Computed values

Calculations on the (100) surface of LaSbTe3 (Pnma) with r2SCAN+rVV10 yield a VBM depth below vacuum of 5.13 eV.
With r²SCAN, we obtain for TaIrPtAu (I-4m2) a mean atomic volume of 15.8 Å³/atom.
Calculations on PdAuH (R3m) with r²SCAN (remark: with spin-orbit coupling) yield an energy above the lowest-energy combination of other phases of 45 meV/atom.
Calculations on BeInAlS<sub>4</sub> (I-4) (bands: hse06, direction: fastest, kelvin: 300, field: 100, length: 50) with ensemble Monte Carlo (on r2SCAN's valleys corrected by HSE06) yield an electron drift mobility in the field direction from Monte Carlo simulation of 230 cm²/Vs.